First-principles data

When SrAgSCl (P4/nmm) (uniaxial [001] strain of -1.2%) is calculated with DFT (PBEsol) (remark: without LO-TO splitting), the highest-frequency Γ mode without LO–TO splitting is 267 1/cm. When In4PbGe3Te4 (Cm) is calculated with PET-OMAD-S (machine-learned potential) (remark: doubtful: it includes the strain energy of another functional's geometry), the formation energy from the elements is -0.1 eV per atom. When Li2AcBSeS3 (Cm) is calculated with PBEsol+SOC (remark: doubtful: it includes the strain energy of another functional's geometry), the mixing energy relative to Li2AcBS4 and Li2AcBSe4 in the I-42m structure is 2.855 meV per atom. When Sn4Ge3Pb2Si (R3m) is calculated with DFT (r2SCAN), the D_calc is 6.071 g/cm^3, the mean NN distance is 2.686 angstrom, the lattice parameter along the a axis is 4.426 angstrom, the length of lattice vector c is 54.92 angstrom, the mean separation ⟨d⟩ between silicon and its 4 closest neighbors is 2.649 angstrom and the mean separation ⟨d⟩ between lead and its 4 closest neighbors is 2.785 angstrom. We ran PET-MAD-S 1.6 (machine-learned potential) on IrAsTe (Pca21) and found that its volume per atom is 20 Å^3/atom. When GeIn4STe6 (P-3m1) is calculated with r2SCAN+rVV10, the volume per atom is 29 Å^3/atom. We ran DFT-LDA on CsRb5C2O6F2 (Pm) and found that its calculated band gap is 3.2 eV. We ran optB86b-vdW on Bi4Te4SeS (P2/m) and found that its mixing energy relative to Bi2Te2Se and Bi2Te2S in the R-3m structure is 2.290 meV per atom. We ran DFT (r2SCAN) on MgNb2Ni3 (P4/mmm) (ε_biax = -1.6% in the (001) plane) and found that its near-Fermi-level density of states (DOS, window half-width ≈ 0.2 eV) is 0.628 states/eV per atom, its energy difference ΔE with respect to the unstrained lattice is 5.206 meV per atom and its mean in-plane stress (negative in compression) is -3.901 GPa. When TaW5 (P-3m1) is calculated with DFT-LDA, the volume per atom is 16 Å^3/atom. We ran DFT (r2SCAN) on Rb2CsIrO6 (Fm-3m) (remark: doubtful: two programs disagree under PBEsol) and found that its optical absorption threshold at 10 per micron is 1.595 eV, its reflectance R at λ = 589 nm is 64.14 %, its refractive index at 589 nm is 1.721, its extinction coefficient at 589 nm is 3.435, its refractive index at 193 nm is 2.952 and its extinction coefficient at 193 nm is 0.955. We ran rSCAN on ScZr2MgN (P4/mmm) (ε_biax = +1.6% in the (001) plane) and found that its calculated band gap is 0.0 eV.